compound & symmetry & method & mean electron mass [m_e] \\
\hline
CdCa$_2$Br$_6$ & C2/m & r²SCAN+rVV10 & 0.44 \\